1. gaseous AuMe(CNMe), CNMe: methyl isocyanide: PBE0-D3(BJ) shortest Au-C distance (centre to ligand) 1.957 Å, longest Au-C distance (centre to ligand) 2.041 Å, intrinsic atomic orbital charge on the central Au 0.39 e, Bader charge on the central Au 0.17 e